{"formula": "Mg1 O6 Si2 Sn1", "sg": "#146", "case": "2D slab, thickness of 2 layers", "xc": "r2SCAN-L", "remark": "doubtful", "electron affinity [eV]": 0.70}